{"formula": "CuSnVS4", "sg": "Imma", "case": "119Sn Mössbauer spectrum", "xc": "DFT (r2SCAN)", "Sn IS vs. CaSnO3 or SnO2 [mm/s]": 1.44, "tin quadrupole splitting Δ [mm/s]": 0.11, "principal EFG component Vzz at the Sn site [×10²¹ V/m²]": -1.26, "ηQ(Sn)": 0.27}
{"formula": "RbTbCdTe3", "sg": "Cmcm", "xc": "r²SCAN+rVV10", "elastic constant C44 [GPa]": 5.0, "elastic constant C55 [GPa]": 19.2, "elastic constant C66 [GPa]": 16.3}
{"formula": "MgMnGe2O6", "sg": "P21/c", "xc": "r²SCAN+U", "formation energy from the elements [eV atom⁻¹]": -2.20}
{"formula": "V4InGeN2", "sg": "P-6m2", "xc": "DFT (r2SCAN)", "mean atomic volume [Å3/atom]": 12.7}
{"formula": "C20H6F10N2O2", "sg": "P-1", "xc": "r²SCAN+rVV10", "per-atom electron population of the occupied N(2p) states": 3.7, "occupied N 2p band centre relative to the VBM [eV]": -5.62, "per-atom electron population of the occupied F(2p) states": 5.2, "occupied F 2p band centre relative to the VBM [eV]": -6.46}
{"formula": "Pd3Au3Al2", "sg": "P-62m", "xc": "DFT (r2SCAN)", "Im ε_inter at ħω = 0.5 eV": 69, "Im ε_inter at ħω = 0.75 eV": 46, "Im ε_inter at ħω = 1 eV": 22, "Im ε_inter at ħω = 1.25 eV": 14, "Im ε_inter at ħω = 1.5 eV": 13, "Im ε_inter at ħω = 2 eV": 8.4}
{"formula": "FrV2Br6", "sg": "C2/m", "xc": "r²SCAN+U+rVV10", "unsigned on-site spin magnetic moment (V, w/ SOC) [Bohr magnetons]": 2.26, "total spin magnetization with SOC [μB per formula unit]": 5.00}
{"formula": "TlSrMnCl5", "sg": "C2/c", "xc": "r²SCAN+U+rVV10", "hull distance [meV atom⁻¹]": 99, "volumetric mass density [g/cm^3]": 3.49, "DFT+SOC formation energy [eV atom⁻¹]": -1.874}
{"formula": "Ba4(HF2)(PF6)3F4", "sg": "P-1", "xc": "DFT (r2SCAN)", "G-modulus [GPa]": 14.6, "Young modulus [GPa]": 37.8, "Poisson's ratio": 0.30, "volumetric mass density [g/cm^3]": 4.09, "bulk modulus −V(∂P/∂V) [GPa]": 30.3, "universal elastic anisotropy index": 1.0}
{"formula": "CsYCdF6", "sg": "Imma", "xc": "DFT (r2SCAN)", "energy spacing of the two uppermost valence bands [eV]": 0.54}
{"formula": "TiNi5Al2", "sg": "I4/mmm", "xc": "DFT (r2SCAN)", "bulk modulus B [GPa]": 192}
{"formula": "RbCuMnBr6", "sg": "C2", "xc": "r²SCAN+U+rVV10", "hull distance [meV atom⁻¹]": 83, "volumetric mass density [g/cm^3]": 3.90}
{"formula": "Sr2RuRhGe2", "sg": "P-4m2", "xc": "DFT (r2SCAN)", "optical reflectivity R at 450 nm [%]": 37, "optical reflectivity R at 550 nm [%]": 40, "optical reflectivity R at 633 nm [%]": 46, "optical reflectivity R at 650 nm [%]": 46}
{"formula": "Na4Zr2TiO4(CO3)4", "sg": "C2/c", "xc": "DFT (r2SCAN)", "distance between the nearest carbon and oxygen atoms [angstrom]": 1.24, "distance between the nearest titanium and oxygen atoms [angstrom]": 1.89, "distance between the nearest zirconium and oxygen atoms [angstrom]": 2.13, "distance between the nearest sodium and oxygen atoms [angstrom]": 2.25}
{"formula": "C12H12ClCuN5O6", "sg": "P-1", "xc": "r²SCAN+rVV10 shifted to the HSE06 gap", "static refractive index n(0)": 1.76, "clamped-ion dielectric permittivity ε(∞)": 3.10, "589 nm refractive index": 1.80, "long-wavelength Δn": 0.436, "birefringence (λ = 589 nm)": 0.491, "Abbe number Vd": 25}
{"formula": "Mg2ZnMoN4", "sg": "I-42m", "xc": "DFT (r2SCAN)", "principal EFG component Vzz at the Mg site [×10²¹ V/m²]": -0.58, "ηQ(Mg)": 0.00, "Mg quadrupolar coupling constant CQ (absolute value) [MHz]": 2.77, "position of the highest-frequency peak in the magnesium NQR spectrum [MHz]": 0.832, "principal EFG component Vzz at the Zn site [×10²¹ V/m²]": 3.11, "ηQ(Zn)": 0.00}
{"formula": "C14H10N4O6", "sg": "P21/c", "xc": "r²SCAN+rVV10", "mh* (⊥ bc plane) [m0]": 4.9, "hole effective mass along the c axis [m0]": 9.1}
{"formula": "Ti2MnRh9", "sg": "P4/mmm", "xc": "DFT (r2SCAN)", "Ti 3d partial density of states at the Fermi level per eV per Ti atom": 0.69, "Mn 3d partial density of states at the Fermi level per eV per Mn atom": 0.60, "Rh 4d partial density of states at the Fermi level per eV per Rh atom": 0.78}
{"formula": "Rb3AlBi2", "sg": "Ibam", "xc": "r²SCAN+rVV10", "electron density-of-states effective mass [m0]": 0.11, "effective conduction band density of states (300 K) [cm⁻³]": 8.7e+17, "ΔE to next CB [eV]": 1.14, "hole mass [m0]": 1.0, "density of states effective mass of holes [m0]": 2.0, "valence-band effective DOS at 300 K [cm⁻³]": 7e+19}
{"formula": "La2FeGa6", "sg": "Fm-3m", "xc": "DFT (r2SCAN)", "per-atom electron population of the occupied Ga(4s) states": 1.1, "band center ε_4s − EF of occupied Ga states [eV]": -6.20, "per-atom electron population of the occupied Ga(4p) states": 2.0, "band center ε_4p − EF of occupied Ga states [eV]": -2.95}
{"formula": "Fr2TlAuCl6", "sg": "Fm-3m", "xc": "r²SCAN+rVV10", "Bader partial charge averaged over Fr sites [e]": 0.89, "Bader partial charge averaged over Tl sites [e]": 1.12, "Bader partial charge averaged over Au sites [e]": 0.65, "Bader partial charge averaged over Cl sites [e]": -0.59}
{"formula": "Ba2PuO2(AsO4)2", "sg": "C2/m", "xc": "DFT (r2SCAN)", "net magnetic moment μ [μB/atom]": 0.13}
{"formula": "V6MoCr3", "sg": "P21/m", "xc": "DFT (r2SCAN)", "per-atom electron population of the occupied V(3d) states": 3.9, "band center ε_3d − EF of occupied V states [eV]": -1.54, "per-atom electron population of the occupied Mo(4d) states": 5.5, "band center ε_4d − EF of occupied Mo states [eV]": -2.23, "per-atom electron population of the occupied Cr(3d) states": 5.2, "band center ε_3d − EF of occupied Cr states [eV]": -1.65}
{"formula": "Sc2NbCo5B2", "sg": "P4/mbm", "xc": "DFT (r2SCAN)", "average QTAIM atomic volume of Sc [Å³]": 9.7, "average QTAIM atomic volume of Nb [Å³]": 14.1, "average QTAIM atomic volume of Co [Å³]": 13.3, "average QTAIM atomic volume of B [Å³]": 8.7}